DFT results

Calculations on HfP3Rh6Si (P-6, no. 174) with HSE06 yield a mean density of states in a window of roughly ±0.4 eV centred on E_F of 0.318 states/eV per atom. With TM, we obtain for a neutral nitrogen interstitial defect (N_i) in TiNiSi-type AlPdY (24-atom cell) a mean density of states in a window of roughly ±0.4 eV centred on E_F of 0.487 states/eV per atom. With LDA, we obtain for a substitutional selenium impurity at the boron site (Se_B) in AlB2-type B2Sc (1 in 16) a mean density of states in a window of roughly ±0.4 eV centred on E_F of 0.267 states/eV per atom. Calculations on CaRhP (calcium rhodium phosphide) (P2_13, no. 198) with HSE06 yield a mean density of states in a window of roughly ±0.4 eV centred on E_F of 0.213 states/eV per atom. Calculations on a substitutional gold impurity at the palladium site (Au_Pd) (next to 8 Pd and 4 Pt) in Pt-Pd compound Pt2Pd3 (I4/mmm, no. 139) (1 in 15) with rev-vdW-DF2 yield a mean density of states in a window of roughly ±0.4 eV centred on E_F of 1.615 states/eV per atom. Calculations on neutral germanium on the tin site (Ge_Sn) in C2Ge2Si3Sn (Fmm2, no. 42) (32-atom cell) with HSE06 (remark: doubtful: the cells may differ in a second way, such as a distortion that only some of them made, so their differences needn't come from the stated change) yield a mean density of states in a window of roughly ±0.4 eV centred on E_F of 0.173 states/eV per atom. With PBEsol, we obtain for a neutral vacancy on the tantalum sublattice (V_Ta) (next to 7 Al, 5 Cu and 4 Ta) in Ta-W-Cu-Al compound Ta3WCu4Al4 (Cm, no. 8) (36-atom cell) a mean density of states in a window of roughly ±0.4 eV centred on E_F of 0.473 states/eV per atom. Calculations on a substitutional silicon impurity at the germanium site (Si_Ge) in Ge2NY4 (I4/mmm, no. 139) (1 in 10) with LDA yield a mean density of states in a window of roughly ±0.4 eV centred on E_F of 0.599 states/eV per atom.